Simulation summary

the gas-phase reaction HfCl3(OH) → HfCl3 + OH | PBE0-D3(BJ) (remark: not checked against measurements) | BDE at 298 K: 539.9 kJ mol⁻¹ | reaction entropy change at 298 K, 1 bar: 143 J/(mol K)
gas-phase reaction BMe2(NSi2H6) → BMe2 + NSi2H6, NSi2H6: disilylamido | ωB97M(2)//PBE0-D3(BJ) (remark: not checked against measurements) | BDE at 298 K: 572.8 kJ mol⁻¹
gas-phase reaction Cr(CO)5(NCMe) → Cr(CO)5 + MeCN, NCMe: acetonitrile | PBE0-D3(BJ) (remark: this method missed its lab check) | BDE at 298 K: 129.4 kJ mol⁻¹ | reaction entropy change at 298 K, 1 bar: 158 J/(mol K)
gas-phase reaction BBr3(C2H4) → BBr3 + C2H4 | ωB97M(2)//PBE0-D3(BJ) (remark: this method missed its lab check; a ligand is only loosely held) | BDE at 298 K: 5.5 kJ mol⁻¹
gas-phase reaction BCl2(NiPr2) → BCl2 + NiPr2 | CCSD(T)//PBE0-D3(BJ) (remark: not checked against measurements) | BDE at 298 K: 508.4 kJ mol⁻¹
the gas-phase reaction Sc(dmp)3 → Sc(dmp)2 + dmp, dmp: 3-dimethylaminopropyl | r²SCAN-D4//PBE0-D3(BJ) (remark: not checked against measurements; the functionals disagree widely) | BDE at 298 K: 286.9 kJ mol⁻¹
the gas-phase reaction NCl3 → NCl2 + Cl | ωB97M-V//PBE0-D3(BJ) (remark: not checked against measurements) | BDE at 298 K: 146.8 kJ mol⁻¹ | ΔrG (298 K, 1 bar): 105 kJ mol⁻¹ | ΔrG (500 K, 1 bar): 76 kJ mol⁻¹ | ΔrG (700 K, 1 bar): 48 kJ mol⁻¹
gas-phase reaction AlMe3(NHMe2) → AlMe3 + HNMe2 | ωB97M-V//PBE0-D3(BJ) (remark: this method missed its lab check) | BDE at 298 K: 115.8 kJ mol⁻¹ | ΔrG (298 K, 1 bar): 64 kJ mol⁻¹ | ΔrG (500 K, 1 bar): 30 kJ mol⁻¹ | ΔrG (700 K, 1 bar): -2 kJ mol⁻¹
gas-phase reaction ZrF2(OH)2 → ZrF2(OH) + OH | ωB97M(2)//PBE0-D3(BJ) (remark: not checked against measurements) | BDE at 298 K: 532.8 kJ mol⁻¹
gas-phase reaction BiCl2I → BiCl2 + I | PBE0-D3(BJ) (remark: not checked against measurements) | BDE at 298 K: 196.9 kJ mol⁻¹ | reaction entropy change at 298 K, 1 bar: 125 J/(mol K)
gas-phase reaction NbCl4(OSiMe3) → NbCl4 + OSiMe3 | r²SCAN-D4//PBE0-D3(BJ) (remark: not checked against measurements) | BDE at 298 K: 391.9 kJ mol⁻¹
gas-phase reaction Cu(hfac)(OH2) → Cu(hfac) + H2O, hfac: hexafluoroacetylacetonato | PBE0-D3(BJ) (remark: this method missed its lab check) | BDE at 298 K: 80.6 kJ mol⁻¹ | reaction entropy change at 298 K, 1 bar: 123 J/(mol K)